First-principles data

| formula | space group | system | theory | remark | E$_{f}$ [eV atom⁻¹] |
|---|---|---|---|---|---|
| tetragonal GaAl$_{4}$As$_{5}$ | I$\bar{4}$m2, No. 119 | - | PBEsol | - | -0.41 |
| monoclinic FeSeS | P2$_{1}$/c, No. 14 | - | PET-OMat-S (machine-learned potential) | - | -0.43 |
| triclinic MoWOsTe$_{4}$ | P$\bar{1}$, No. 2 | - | mBEEF | doubtful: it includes the strain energy of another functional's geometry | -0.20 |
| monoclinic Ba$_{4}$CrCuF$_{12}$ | C2/m, No. 12 | - | PBEsol | - | -3.29 |
| InAlSbAs | P3m1 | - | PBEsol | - | -0.17 |
| monoclinic Sc$_{3}$Au$_{2}$AlZn$_{3}$ | Cm, No. 8 | - | r2SCAN-L | doubtful: it includes the strain energy of another functional's geometry | -0.55 |
| triclinic BaCu$_{2}$Sb$_{2}$Se$_{6}$ | P$\bar{1}$, No. 2 | - | HSE06 | - | -0.58 |
| monoclinic VNbTa2Zr4Ge4 | C2/m | - | MS-PBEl | doubtful: it includes the strain energy of another functional's geometry | -0.74 |
| rhombohedral SrMgAuAg | R3m, No. 160 | - | HSE06 | doubtful: it includes the strain energy of another functional's geometry | -0.45 |
| monoclinic ZrTeSe | Cm, No. 8 | - | PBEsol | - | -1.07 |
| orthorhombic SrCaZn$_{2}$O$_{4}$ | Pmn2$_{1}$, No. 31 | - | PBEsol | - | -2.20 |
| BaPbO2 | Pmc21 | - | WC | doubtful: it includes the strain energy of another functional's geometry | -1.89 |
| tetragonal Ca$_{2}$Ta$_{2}$Ni$_{11}$Pd | I4/mmm, No. 139 | - | N12 | - | -0.15 |
| Sc4SnBiN2 | P-6m2 | - | r2SCAN+D3(BJ) | - | -1.42 |
| monoclinic ZrMoSe$_{4}$ | Cm, No. 8 | 2D slab, 1L | rVV10 | - | -0.73 |
| monoclinic HfTiV$_{2}$O$_{8}$ | Pm, No. 6 | - | rSCAN | doubtful: it includes the strain energy of another functional's geometry | -3.06 |